Formula & Space group & System & Functional & Remark & Result \\
\hline
first intermediate in the aqueous cleavage of the Si-N bond of Si(OSiH3)2(OH)-NHSiH3 (a cluster model of silicon oxynitride) by OH⁻ & - & 3 further explicit waters, etchant at 1 mol/L, associative path; at this point: adduct & ωB97M-V/SMD//B3LYP-D4 & - & Wiberg bond order between the central Si and the leaving N 0.73; IAO charge on the central Si atom 1.80 e; IAO charge q(N) of the leaving atom -1.18 e \\
bare Mo(110) slab & - & reaction C5H9O* → C4H9* + CO* at a full inhibitor layer of pivalic acid (bound by tBuCOOH → C5H9O* + O* + ½ H2; 2.6 per nm²), 1.54 nm² cell & r2SCAN+rVV10 & - & transition-state Bader charge of the reacting Mo atom 0.41 e \\
gaseous InCl2 & - & name: indium dichloride & binary-encounter-Bethe (BEB) theory on Hartree-Fock orbitals with an ωB97M-V threshold & not checked against measurements & total ionisation cross section σ_ion for 10 eV electrons 0.0906 Å²; total ionisation cross section σ_ion for 12 eV electrons 0.298 Å²; total ionisation cross section σ_ion for 15 eV electrons 1.65 Å²; total ionisation cross section σ_ion for 20 eV electrons 4.19 Å²; total ionisation cross section σ_ion for 30 eV electrons 7.16 Å²; total ionisation cross section σ_ion for 50 eV electrons 9.62 Å² \\
polar orthorhombic (Pca21) ZrO2 with Y on 6.25% of the cation sites, Gd on 6.25% of the cation sites and compensating vacancies on 3.12% of the O sites & - & stress-free, one quasi-random Zr28Y2Gd2O62 cell & PBEsol & not checked against measurements; a more distorted form of the stress-free polar phase is lower; 4f levels left out & computed band gap (counting any defect levels) 3.47 eV \\
amorphous In-Ga-Zn oxide (In:Ga:Zn = 1:1:2) & - & Zn atom (bonded to 4 O; 3.07 Å from the defect) at interstitial H (charge -1; as H on metal; nearest metals Zn at 1.7 Å, Zn at 1.8 Å, Ga at 2.2 Å, Zn at 2.9 Å and Zn at 3.1 Å) & r2SCAN & not checked against measurements; a learned potential made the glass; usually not the lowest form at this charge; includes a lasting rearrangement of the glass; without the cell's charged background, about 0.2 eV higher per unit of positive charge; with the core hole its sign may differ & Zn 1s XPS binding energy shift (initial-state approximation) referenced to the mean of all Zn sites in the defect-free film -0.46 eV; initial-state Zn 1s core-level shift (CLS) from the same atom's binding energy in the pristine structure 0.01 eV \\
Zr + Re system (two neutral atoms in free space) & - & lowest electronic state found, relative to the separate atoms & scalar-relativistic CCSD(T) & not checked against measurements; lacks spin-orbit coupling, which matters here & interaction energy ΔE_int at 1.8 Å -1.006 eV \\
the reaction TiH(NH2)F* → Ti(NH2)F* + H* on TiN(100) & - & - & non-spin-polarized r2SCAN+rVV10//rev-vdW-DF2 in VASP & the same calculation in rev-vdW-DF2 missed its lab check; these minima needn't be the lowest & activation barrier of the forward step, referenced to the local minimum just before the saddle point 1.145 eV; activation energy for the back reaction from the local minimum just after the saddle point 0.430 eV \\
amorphous Si3N4 film surface with NH2 and NH site densities of 4.3 and 4.3 nm⁻², respectively & - & (cyclopentadienyl)tris(dimethylamido)hafnium adsorbed on a full inhibitor layer of butanoic acid (bound by nPrCOOH + NH2* → C4H7O2* + NH3; 4.3 per nm²), 1.16 nm² cell & r2SCAN+rVV10 & not checked against measurements; one patch of a glass that a learned potential made; the slab has a lower form & adsorption energy of the intact molecule, negative when bound -0.88 eV \\
Pca2₁ ZrO2 with 3.12% Cd on cation sites, compensated by vacancies on 1.56% of O sites & - & stress-free, one quasi-random Zr31CdO63 cell, uniform polarization reversal through the tetragonal structure & PBEsol & not checked against measurements & switching barrier E_b 31.4 meV per formula unit; energy of the switched state relative to the initial state, with the dopant sites unchanged 8.9 meV per formula unit; P_sp (half the switching charge along c) 50.0 μC/cm2 \\
In-Ga-Zn oxide (amorphous, 2:1:3 metal atomic ratio) & - & O atom (bonded to 2 In and 1 Zn at 1.89 to 2.12 Å), defect-free, quenched sample 1 & r2SCAN with semicore states & such values missed their lab check; a learned potential made the glass & ¹⁷O quadrupole coupling constant (C_Q) 3.83 MHz \\
Cu3Mg2Si & P63/mmc & r2SCAN structure & PBEsol + Boltzmann transport with a constant mean free path & the same calculation in r2SCAN missed its lab check; so anisotropic that a polycrystal's value can lie far from the mean & n_H(295 K) from the magnitude of the mean Hall coefficient 4.86 ×10²² cm⁻³; Hall mobility at 295 K normalized to a 1 nm mean free path 0.883 cm2/V·s \\
Pca2₁ ZrO2 with 6.25% Sc on cation sites, compensated by vacancies on 1.56% of O sites & - & (001) film at +1% biaxial strain, one quasi-random Zr30Sc2O63 cell, uniform polarization reversal with the polar and spacer layers swapping roles & HSE06 on r2SCAN+rVV10 geometries & - & computed band gap (at the transition state) 5.36 eV \\
Ag + In system (two neutral atoms in free space) & - & lowest electronic state found, head-on collision, by centre-of-mass energy & scalar-relativistic PBE0 & not checked against measurements & apsis of the collision at 1 eV 2.047 Å; apsis of the collision at 3 eV 1.933 Å; apsis of the collision at 10 eV 1.731 Å; apsis of the collision at 30 eV 1.501 Å; apsis of the collision at 100 eV 1.227 Å; apsis of the collision at 300 eV 0.967 Å \\
ZnGaInO4 & P2/m & defect pair of an aluminum-for-zinc substitution and an oxygen self-interstitial, Ga and Zn ordered in rows, charge -1, C1 symmetry, atom: the defect's O, with 1 Al, 1 Ga and 1 Zn as neighbours & r2SCAN & further local modes may be missing & largest principal self-force constant with all other atoms frozen 43.3 eV/Å²; second-largest eigenvalue of the single-atom Hessian (all other atoms frozen) 12.4 eV/Å²; smallest eigenvalue of the on-site force-constant matrix with all other atoms held fixed 4.24 eV/Å² \\
amorphous HfO2 with 6.7 OH per nm² & - & HfCl4 adsorbed on a full inhibitor layer of CF3COOH (bound by CF3COOH + OH* → C2O2F3* + H2O; 4.2 per nm²), less one molecule per cell,, 1.19 nm² cell & transition-state theory on HSE06-D3(BJ)//r2SCAN+rVV10 & not checked against measurements; one patch of a glass that a learned potential made; with estimated vibrations & Arrhenius E_a for molecular desorption at 250 °C 0.77 eV; 150 °C rate constant for desorption as the intact molecule, as log10(k/s⁻¹) 9.0; 250 °C rate constant for desorption as the intact molecule, as log10(k/s⁻¹) 10.8; 350 °C rate constant for desorption as the intact molecule, as log10(k/s⁻¹) 12.0 \\
InP & - & interstitial cobalt & r2SCAN+rVV10 with HSE06 band edges & a lower state may be missing; a further charge may be stable & lowest thermodynamically stable charge state 0.00 e \\